Ti3CN2 [P21/m], Cl substituting for C, 1 in 4 by PET-OMAD-S (machine-learned potential) -> substitution energy 1.70 eV
Rb₂NaInI₄ [P2/m], point defect Zn_In, 1 of 4 replaced by PBEsol -> substitution energy 1.39 eV
Bi₂Se₃O₁₀ [C2/c], point defect In_Se (4-fold site), 1 of 6 replaced by LDA (remark: doubtful: it includes the strain energy of another functional's geometry) -> substitution energy 1.60 eV
Sr₃CoPtO₆ [R3̄c], point defect Ga_Pt, 1 of 4 replaced by PBEsol (remark: doubtful: the run may have ended in a false, metastable or unconverged electronic or spin state) -> substitution energy -3.29 eV
Cu₂TlAlSe₄ [I4̄], point defect Zn_Al, 1 of 4 replaced by HSE06 (remark: doubtful: it includes the strain energy of another functional's geometry) -> substitution energy 1.45 eV
PdNi₃GeSi₃ [R3], point defect Zn_Pd, 1 of 4 replaced by r²SCAN -> substitution energy 2.10 eV
MgAl2O4 [I41/amd], Br substituting for O, 1 in 16 by MACE-MPA-0 (machine-learned potential) -> substitution energy 6.85 eV
Ba₂ZnO₃ [C2/c], point defect Fe_Zn, 1 of 4 replaced by WC (remark: doubtful: it includes the strain energy of another functional's geometry) -> substitution energy 1.14 eV
ordered GaP₀.₈₇₅As₀.₁₂₅ [P3m1], point defect Al_Ga (site 6 of 8), 1 of 24 replaced by r²SCAN -> substitution energy -0.42 eV
PtAg₈ [I4/mmm], point defect Li_Ag (next to 10 Ag and 2 Pt), 1 of 24 replaced by PET-OMat-S (machine-learned potential) -> substitution energy -0.75 eV
cubic Cs₂AgBiBr₆, point defect Mg_Bi, 1 of 4 replaced by LAK (remark: doubtful: it includes the strain energy of another functional's geometry) -> substitution energy -1.39 eV
CdZn3S2Te2 [P3m1], Sb substituting for Te (site 1 of 2), 1 in 8 by HSE06 (remark: doubtful: it includes the strain energy of another functional's geometry) -> substitution energy 1.76 eV
scheelite-type ScVO₄, point defect Zn_V, 1 of 4 replaced by HSE06 (remark: doubtful: it includes the strain energy of another functional's geometry) -> substitution energy 9.78 eV
hexagonal Ti₅Si₃, point defect Na_Si, 1 of 12 replaced by PBEsol -> substitution energy 5.84 eV
Zr₂TiGeO₈ [P2], point defect Bi_Ge, 1 of 4 replaced by SOGGA (remark: doubtful: it includes the strain energy of another functional's geometry) -> substitution energy 2.75 eV
CdHg₂ZnTe₄ [P4̄2m], point defect Sb_Zn, 1 of 4 replaced by LDA (remark: doubtful: it includes the strain energy of another functional's geometry) -> substitution energy 1.92 eV